Compound; Space group; Functional; Formation energy [eV/atom]; experimental value
rock-salt barium telluride; -; PBEsol; -1.8; formation enthalpy -269.6 kJ/mol, or -1.397 eV/atom
NiSO; No. 160; LDA; -0.6; -
Si2CGe; No. 160; PBEsol; 0.3; -
In4AlP4As; No. 8; r2SCAN; -0.4; -